Calculated properties

We ran r²SCAN on TiO₂ in P3₂21 and found that its electron band mass is 1.20 m₀. Experimentally, TiO2 (anatase, I41/amd) has an electron mass of 1 m_e (smallest effective mass, slightly oxygen-deficient).
We ran GGA-PBEsol on Ti₂ZrHfO₈ in Pm (+1.5% [010] uniaxial strain) and found that its electron band mass is 1.48 m₀.